Simulation summary

DFT (LDA) run on LaLuAl₂O₆ (space group R32) finished: min. optical phonon freq. at Γ (imag. as negative) = -132.5 1/cm, average ε∞ = 4.352, mean long-wavelength refractive index = 2.086, extraordinary minus ordinary refractive index = -0.041
DFT-PBEsol run on In3GaP4 (space group R3m) finished: min. optical phonon freq. at Γ (imag. as negative) = 44.48 1/cm
SevenNet-0 (machine-learned potential) run on LiAlHf₂O₆ (space group P4/mmm) finished: min. optical phonon freq. at Γ (imag. as negative) = -319.5 1/cm
EAM (force field) run on Co₃Pt₂ (space group C2/m) finished: min. optical phonon freq. at Γ (imag. as negative) = 100.6 1/cm
SevenNet-l3i5 (machine-learned potential) run on Ge₂SnTiO₆ (space group Amm2) finished: min. optical phonon freq. at Γ (imag. as negative) = -185.8 1/cm
GFN1-xTB (tight binding) run on WMoSe4 (space group Pmmn), -4.5% uniaxial strain along [001], other dimensions held finished: min. optical phonon freq. at Γ (imag. as negative) = 24.00 1/cm
DFT-PBEsol run on In2PAs (space group P-4m2) finished: min. optical phonon freq. at Γ (imag. as negative) = 46.16 1/cm
DFT (LDA) run on CuGaS₂ (copper gallium sulfide) (space group P4/mmm) finished: min. optical phonon freq. at Γ (imag. as negative) = 68.23 1/cm